According to ωB97X-D3(BJ), gaseous Au(N2)⁺ (singlet, rearranged, cation of: (dinitrogen)gold) has a zero-point energy of 0.197 eV.
According to ωB97X-D3(BJ), gaseous AlMe2(OEt)⁺ (doublet, cation of: ethoxodimethylaluminium) has a zero-point energy of 3.830 eV.
According to ωB97X-D3(BJ), gaseous TiCpCl2⁺ (singlet, cation of: dichloro(cyclopentadienyl)titanium) has a zero-point energy of 2.412 eV.
According to ωB97X-D3(BJ), gaseous MoH3 (name: molybdenum trihydride) has a zero-point energy of 0.456 eV.